DFT results

Ca2Ga3Ge (Cm) | r²SCAN | absorption of a small sphere in water (400 to 700 nm): 11 μm²/μm³ | absorption of a small sphere in water (700 to 1350 nm): 4.9 μm²/μm³
BaMnP₂O₇ (P1̄) | r2SCAN+U | mean Bader charge (Ba): 1.71 e | mean Bader charge (Mn): 1.60 e | mean Bader charge (P): 3.87 e | mean Bader charge (O): -1.58 e
BaSr₂Au₄ (I4̄2d) | r²SCAN | resistivity times mean free path along worst axis: 39.1 ×10⁻¹⁶ Ω m²
Li₂VBr₂Cl₂ (Cmmm) | r2SCAN+U | calculated least direct gap: 3.30 eV
Au3NbTe4 (P-43m) | r2SCAN with spin–orbit coupling | valence split off energy: 0.25 eV | valence spin splitting: 2 meV | conduction spin splitting: 0.00 meV
Cr₃CP (Cmcm) | r²SCAN | elastic constant (C11): 207 GPa | elastic constant (C12): 84.0 GPa | elastic constant (C13): 61.4 GPa | elastic constant (C22): 240 GPa | elastic constant (C23): 74.7 GPa | elastic constant (C33): 368 GPa
Co₂Mn₃S₈ (C2/m) | r²SCAN | electron effective mass: 0.82 electron masses
Ca₄MgAg₅ (P4/mmm) | r²SCAN | shear modulus: 18.5 GPa | Young's modulus: 48.7 GPa | Poisson ratio: 0.32 | density: 5.09 g/cm³ | hydrostatic bulk modulus: 44.2 GPa | universal anisotropy index: 0.32